Computed values

Formula & Space group & Case & Theory & Result \\
\hline
tetragonal PtCu$_2$Au$_2$ & I4/mmm & - & r2SCAN & calculated density 16.20 g/cm^3; formation energy ΔE$_{cp}$ relative to the most competing phases -9 meV/atom; crystal binding energy relative to isolated atoms 4.17 eV per atom; DOS(E$_F$) 0.32 per eV per atom \\
orthorhombic BaAg$_2$SnS$_4$ & I222 & element: Ba & PBEsol, harmonic & lowest non-acoustic phonon frequency at Γ using the PBEsol functional (negative values denote imaginary modes) 43 cm^-1; highest Γ-point phonon frequency without LO-TO splitting (PBEsol) 341 cm^-1; min ω$_{ph}$(q) over cell-doubling q (PBEsol, < 0 if imaginary) 33 cm^-1; PBEsol highest phonon frequency ω$_{max}$ 345 cm^-1; mean vibrational frequency calculated with the PBEsol functional 155 cm^-1; ratio of upper to lower edge frequency of the lowest phonon band gap (PBEsol, 1 if no gap) 1.17 \\
cubic LiMgNbRu & F$\bar{4}$3m & - & r2SCAN & computed VBM–CBM gap 0.00 eV \\
orthorhombic Cs$_3$K$_2$NaSb$_2$ & Pmc2$_1$ & - & PBE & magnetization M 0.00 μ_B/atom \\